Calculated properties

formula  symmetry  system  functional  remark  result
HfZrS<sub>4</sub>  #12  -  r2SCAN+rVV10  -  calculated lowest direct bandgap 1.211 eV
Mg3Zr2  R-3m  Hf substituting for Zr, 1 in 14  r2SCAN+D3(BJ)  -  electronic DOS in a window of about ±0.4 eV centered on the Fermi energy 0.692 states/eV per atom
ZrPt<sub>2</sub>Se<sub>5</sub>Te  #8  2D sheet, N = 3 layers  LDA  -  calculated band gap 0.4 eV
L10 VIr (101)  #123  t<sub>film</sub> = 17.4 Å  HSE06  -  work function Φ 4.6 eV
Ba<sub>3</sub>Ga<sub>2</sub>Ge<sub>2</sub>  #71  -  GGA-PBEsol  -  heat of formation -0.6 eV per atom
Ta2Nb2W7Mo  P3m1  Zr substituting for Nb (14-fold site), 1 in 6  HSE06  -  electronic DOS in a window of about ±0.4 eV centered on the Fermi energy 0.414 states/eV per atom
Ti<sub>6</sub>N<sub>5</sub>  #12  neutral N self-interstitial, 33-atom host supercell  rev-vdW-DF2  -  electronic DOS in a window of about ±0.4 eV centered on the Fermi energy 0.431 states/eV per atom
Zn3In2Ge3N8  Cmm2  -  mBEEF  -  electronic DOS in a window of about ±0.4 eV centered on the Fermi energy 0.073 states/eV per atom
Fr2HgF6  Fm-3m  neutral Hg interstitial, 36-atom cell  r²SCAN  -  maximum host-atom displacement Δr<sub>max</sub> 0.334 Å
Pd<sub>2</sub>AgSn  #123  Au substituting for Pd (next to 8 Pd and 4 Sn), 1-in-16 replacement  GGA-PBEsol  -  electronic DOS in a window of about ±0.4 eV centered on the Fermi energy 0.492 states/eV per atom
Ir<sub>5</sub>Rh  #38  Ag substituting for Rh, 1-in-6 replacement  HSE06  -  electronic DOS in a window of about ±0.4 eV centered on the Fermi energy 0.935 states/eV per atom
SnSi<sub>4</sub>  #44  -  OFR2  -  calculated HOMO-LUMO energy gap ΔE<sub>HL</sub> 0.171 eV
Si<sub>2</sub>GeSn (100)  #10  H-capped slab of thickness 13.3 Å  HSE06  -  calculated band gap 0.7 eV
chalcopyrite silver aluminum selenide  -  Ga substituting for Ag, 1-in-8 replacement  r²SCAN  -  length of lattice vector a 6.085 Å; unit-cell parameter c 10.80 Å; avg. dopant–NN distance (4 neighbors) 2.837 Å; ΔV/V (per-atom volumes) 1.701 %
vanadium disilicide  #139  Pb substituting for Si, 1-in-18 replacement  r²SCAN  -  energy of substitution 3.6 eV
VNi<sub>2</sub>Te<sub>3</sub>  #11  2D sheet, 1L  SOGGA  doubtful: it includes the strain energy of another functional's geometry  heat of formation -0.3 eV per atom
BaCoSi2  -  (100) film, about 10 Å thick (on the ordered crystal's own axes), with La for the outermost Ba  r²SCAN  -  calculated band gap 0.0 eV
TaNb<sub>4</sub>Mo<sub>5</sub> (110)  #123  t<sub>film</sub> = 9.0 Å  HSE06  -  work function Φ 4.6 eV
Hf<sub>4</sub>NbZn<sub>5</sub> (101)  #123  t<sub>film</sub> = 13.0 Å  r²SCAN  -  surface energy per unit area 2.1 J/m2
In<sub>2</sub>AsSb (110)  #26  t<sub>film</sub> = 11.6 Å  HSE06  -  E<sub>vac</sub> − E<sub>VBM</sub> 5.1 eV
Sc<sub>4</sub>SiPS<sub>2</sub>  -  (100)-oriented film, thickness of about 10 Å, with substitution of the outermost Sc by Al  HSE06  -  calculated band gap 0.0 eV
scheelite-type yttrium orthovanadate  -  Gd substituting for Y, 1-in-4 replacement  r²SCAN  -  total spin magnetic moment of the cell 7 μB; largest single-site spin moment (m<sub>max</sub>) 6.939 μB
HfNb<sub>3</sub>V<sub>2</sub>N<sub>6</sub>  #156  Ti substituting for Hf, 1-in-4 replacement  r2SCAN+SOC  doubtful: it includes the strain energy of another functional's geometry  energy of substitution -0.5 eV
CoPtZn<sub>2</sub>  #123  Ni substituting for Zn, 1-in-16 replacement  r2SCAN+rVV10  -  electronic DOS in a window of about ±0.4 eV centered on the Fermi energy 0.332 states/eV per atom; near-E<sub>F</sub> spin polarization -26.37 %; total spin magnetic moment of the cell 13.06 μB; largest single-site spin moment (m<sub>max</sub>) 1.743 μB
Y<sub>2</sub>ScInN<sub>4</sub>  #12  -  HISS  -  calculated largest eigenvalue gap in the neighborhood of the Fermi level 2.523 eV; calculated HOMO-LUMO energy gap ΔE<sub>HL</sub> 2.523 eV
CdZnO<sub>2</sub> (010)  #36  t<sub>film</sub> = 6.3 Å  r2SCAN+SOC  -  conduction band minimum below the vacuum level 4.8 eV
YbFeGe (010)  #12  t<sub>film</sub> = 8.2 Å  GGA-PBEsol  doubtful  magnetization M 0.5 μB per atom
Ge<sub>3</sub>Sb<sub>2</sub>Se<sub>3</sub>Te<sub>3</sub>  #1  neutral O in an interstitial position, relative to the pure elements, supercell of 33 atoms  HSE06  doubtful: it includes the strain energy of another functional's geometry  formation enthalpy -0.9 eV
Ti<sub>3</sub>Pd<sub>4</sub>In<sub>2</sub> (10-10)  #164  t<sub>film</sub> = 3.8 Å  HSE06  -  electronic DOS in a window of about ±0.2 eV centered on the Fermi energy 0.355 states/eV per atom; near-E<sub>F</sub> spin polarization -8.00 %; largest single-site spin moment (m<sub>max</sub>) 1.096 μB
KCN<sub>6</sub>O<sub>2</sub>  #2  -  GGA-PBEsol  doubtful  average electron effective mass 2.67 mₑ
pyrochlore lutetium stannate  -  -  r²SCAN  -  cell volume per atom 12 A^3/atom
Zr2Ge  P31m  neutral Zr vacancy (11-fold site), 27-atom cell  GGA-PBEsol  -  electronic DOS in a window of about ±0.4 eV centered on the Fermi energy 0.815 states/eV per atom